Within r2SCAN meta-GGA, BaB2S4 in P4/nbm is found to have a net spin moment of 0.00 μB per atom.
Cs2NbOF5 in I4mm was studied in r2SCAN meta-GGA, where its net spin moment equals 0.00 μB per atom.
Within r2SCAN+rVV10, Ba3In2P4 in C2/c is found to have a net spin moment of 0.00 μB per atom.
trigonal YInTe₃ in No. 156 was studied in optB86b-vdW, where its net spin moment equals 0.00 μB per atom.
Within r2SCAN+rVV10, La2AgN2I2 in I4/mmm is found to have a net spin moment of 0.00 μB per atom.
rhombohedral Th₂GeTe in No. 166 was studied in r2SCAN meta-GGA, where its net spin moment equals 0.00 μB per atom.
MgSnO3 in R3c was studied in r2SCAN+rVV10, where its net spin moment equals 0.00 μB per atom.
Within r2SCAN meta-GGA, LiBaPO4 in P31c is found to have a net spin moment of 0.00 μB per atom.